Computed values

Task: estimate the r²SCAN result for YNiIr (Imma, #74).
Answer: formation energy from the elements -0.67 eV/atom

Q: What does r²SCAN+rVV10 give for the HgSnGeAs2 (107) surface (Imma, #74)?
A: The surface energy per unit area is 0.44 J/m2.

Task: estimate the r²SCAN+U result for SrCa2Cr2O7 (Cmcm, #63).
Answer: mass density 4.60 g/cm3 and E_hull (compound itself excluded from the hull) 37 meV/atom

Q: What does r²SCAN give for LaY2H6 (Immm, #71)?
A: The mass loss as H2 in the first decomposition step is 0.62 %.

Q: What does r²SCAN+rVV10 give for CdOI2 (Pc)?
A: The computed minimum direct band gap is 2.54 eV.

Task: estimate the HSE06 result for Cu2O(NO3)F (Fdd2).
Answer: computed minimum direct band gap 3.65 eV

Task: estimate the r²SCAN result for LiFe2Pd3Al6 (C2/m, #12).
Answer: bulk elastic modulus 132 GPa

Task: estimate the r²SCAN result for Nb3Mo2C (C2/m, #12).
Answer: formation energy from the elements -0.32 eV/atom

Task: estimate the r²SCAN result for the Sc6Ni8Rh8Si7 (331) surface (Fm-3m, #225) (nonmagnetic calculation).
Answer: surface energy per unit area 2.08 J/m2

Q: What does r²SCAN give for the Hf4Ta3 (10-12) surface (P6/mmm, #191)?
A: The surface energy per unit area is 1.93 J/m2.

Task: estimate the r²SCAN result for Pt4Ge (Cmcm, #63).
Answer: V/N 15.7 Å³/atom

Task: estimate the HSE06 result for Cs2MgGe4 (Imm2).
Answer: formation energy from the elements -0.15 eV/atom